NaReF6 (space group P42/mcm)
functional: DFT (r2SCAN)
K0: 32 GPa

Sn5Se6 (space group C2/m)
functional: HSE06 with spin-orbit coupling
HSE06 band gap including spin–orbit coupling: 0.00 eV
topological gap (HSE06): 0.00 eV

ThMnCo4 (041) (space group Cmmm)
functional: DFT (r2SCAN)
E_vac − EF: 3.83 eV

ordered Cd0.8Zn0.2S (space group R3m)
functional: DFT (r2SCAN)
BTE-calculated LTC along the a axis at room temperature using r2SCAN: 7.83 W/mK
BTE-calculated b-direction phonon thermal conductivity κph at room temperature in r2SCAN: 7.83 W/mK
κL along c at room temperature (r2SCAN-BTE): 6.96 W/mK
cutoff MFP giving half of the total lattice thermal conductivity at room temperature by the BTE with the r2SCAN meta-GGA: 107.0 nm
r2SCAN-BTE orientationally averaged lattice thermal conductivity at room temperature in the isotopically pure limit: 7.79 W/mK
r2SCAN four-phonon scattering fraction for heat-carrying modes at room temperature: 27.5 %

CaGa2O4 (space group P21/c)
functional: DFT (r2SCAN)
ρ: 4.37 g/cc
E_hull (compound itself excluded from the hull): 1 meV per atom
cohesive energy per atom: 5.19 eV atom⁻¹

La12Co5Ru (space group C2/m)
functional: isotropic Eliashberg theory in r2SCAN
superconducting transition temperature from isotropic Eliashberg theory: 5.5 K

Re12Fe17 (space group I-43m)
functional: DFT (r2SCAN)
ρ: 13.34 g/cc
E_hull (compound itself excluded from the hull): 179 meV per atom
cohesive energy per atom: 5.68 eV atom⁻¹
electronic density of states at the Fermi level N(EF): 0.59 per eV per atom

GePN3 (space group Cc), temperature: 300
functional: Boltzmann equation in r2SCAN
κl,avg (300 K, phonon BTE, r2SCAN): 51.05 W/mK
r2SCAN BTE phonon thermal conductivity κph in the direction of poorest heat conduction at room temperature: 43.95 W/mK
κL anisotropy (max/min) at room temperature from the r²SCAN phonon BTE: 1.32
mean fractional phonon linewidth ⟨Γ/ω⟩ at room temperature from r²SCAN: 0.5 %
wave-like tunneling fraction of the lattice thermal conductivity at room temperature calculated with r2SCAN: 0.17 %

Y2ZrO5 (space group Cmcm)
functional: DFT (r2SCAN)
shear modulus: 50 GPa
E: 136 GPa

Ag2CdSiSe3S (space group Cm)
functional: G0W0@r2SCAN (with r2SCAN's spin-orbit coupling added)
theoretical smallest direct gap from G0W0 with spin-orbit coupling: 1.74 eV
theoretical ΔEg (direct minus fundamental, SOC-corrected G0W0): 0.08 eV

Li2Fe3F8 (space group P4332), temperature: 300, grain: 20
functional: Boltzmann equation in r2SCAN+U
remark: without scattering by spins
Tr(κph)/3 at room temperature from the phonon Boltzmann equation at the r2SCAN+U level: 2.87 W/mK
κ_lat along the lowest-conductivity axis (T = 300 K, BTE, r²SCAN+U): 2.87 W/mK
lattice thermal conductivity anisotropy κ_max/κ_min at room temperature (r2SCAN+U, BTE): 1.00
r2SCAN+U direction-averaged lattice thermal conductivity κL for 20 nm grains at room temperature: 1.53 W/mK

BeHgSi2Sb4 (100) (space group I-4)
functional: DFT (r2SCAN)
surface energy γ: 0.46 J m-2

Zr3IrN (space group Cmcm)
functional: r2SCAN+rVV10
spectral width of the hyperbolic region: 0.00 eV
C* (CIE L*C*h): 7
CIELAB L*: 77
redness (a*): 0.00
CIE b*: 7
lowest of the three principal plasma energies: 2.88 eV

ErOI (space group P4/nmm)
functional: HSE06+D3
ΔEf: -2.98 eV atom⁻¹

InGaTe3 (space group Cc)
functional: DFT (r2SCAN)
BTE-calculated LTC along the a axis at room temperature using r2SCAN: 2.02 W/mK
BTE-calculated b-direction phonon thermal conductivity κph at room temperature in r2SCAN: 1.49 W/mK
κL along c at room temperature (r2SCAN-BTE): 2.03 W/mK
cutoff MFP giving half of the total lattice thermal conductivity at room temperature by the BTE with the r2SCAN meta-GGA: 61.7 nm
r2SCAN-BTE orientationally averaged lattice thermal conductivity at room temperature in the isotopically pure limit: 1.91 W/mK
relative weight of four-phonon processes in the scattering of heat-conducting phonons at room temperature (r2SCAN Boltzmann transport): 17.5 %

orthorhombic platinum silicide
functional: r2SCAN, for the best-conducting or the mean polarisation
remark: above a zero of ε1 at 1.29 eV that is too damped to count
ħω_p of the lowest plasmon (most conductive polarisation or polarisation average): 20.63 eV

K4Fe2O5 (001) (space group P21/c)
functional: DFT (r2SCAN)
surface energy γ: 0.36 J m-2

Ho4PbC3 (space group P63/mmc)
functional: DFT (r2SCAN)
remark: 4f levels left out
theoretical energy gap: 0.00 eV

AgV3O8 (space group P21/m)
functional: r2SCAN+D4
mean atomic volume: 12.2 Å³ per atom

ordered InTe0.75Se0.25 (space group P2/c)
functional: r2SCAN+rVV10
mean atomic volume: 28.4 Å³ per atom

FeIr5 (space group C2/m)
functional: DFT (r2SCAN)
largest site-resolved magnetic moment: 3.17 Bohr magnetons
net magnetization: 0.00 T
absolute spin polarisation at the Fermi level: 0.00 %
E(lowest non-FM order) − E(FM): -61 meV per magnetic atom

HfCd (space group P4/nmm)
functional: DFT (r2SCAN)
shear modulus: 39 GPa
E: 102 GPa

BaRh2Ga2 (space group Fddd)
functional: DFT (r2SCAN)
remark: only rough, in a semimetal
median-to-maximum ratio of the plasma frequencies along the three principal axes: 0.86

CeZr2Pb (space group Cmcm)
functional: DFT (r2SCAN)
ΔEf: -0.39 eV atom⁻¹

Nd2IrAg (space group P21/m)
functional: DFT (r2SCAN)
remark: 4f moments left out
net magnetization: 0.00 Bohr magnetons per atom

Y2SiTe (space group R-3m)
functional: r2SCAN+rVV10
mean atomic volume: 27.3 Å³ per atom

SrLaNiRuO6 (space group Pc)
functional: r2SCAN+U
theoretical energy gap: 1.40 eV

Zn3In2O6 (space group P1)
functional: DFT (r2SCAN)
theoretical Kane energy at the minimum direct band gap: 1.57 eV

double perovskite Ba2InSbO6
functional: perturbation theory (r2SCAN)
optical dielectric constant (AMSET input): 4.3

LaGaBiSb (space group C2221)
functional: DFT (r2SCAN)
median-to-maximum ratio of the plasma frequencies along the three principal axes: 1
flat-surface solar absorptance: 46 %
light transmittance τv of a layer of thickness 10 nm under daylight illumination: 24 %
−Re(ε)/Im(ε) at a wavelength of 633 nm: 0.00
power reflection coefficient at 633 nm: 48 %
polarization contrast in reflectance at 633 nm: 1 points

Ag3Pb2Cl7 (space group Cm)
functional: hybrid DFT (HSE06)
theoretical minimum direct band gap: 3.68 eV

BiScS3 (space group Pnma)
functional: rev-vdW-DF2
net magnetization: 0.00 Bohr magnetons per atom